Calculated properties

compound  case  method  remark  quadrupole coupling C_Q of ¹⁷O [MHz]  field-gradient asymmetry η
InGaZnO4 (amorphous, quench rate = 3 K/ps)  O atom (bonded to 2 In, 1 Ga and 1 Zn; 3.84 Å from the defect) at interstitial H (charge -1; as H on metal; nearest metals Zn at 1.6 Å, Zn at 1.8 Å, Ga at 2.8 Å, Ga at 3.0 Å and In at 3.1 Å)  r2SCAN  such values missed their lab check; a learned potential made the glass; usually not the lowest form at this charge  -2.98  0.79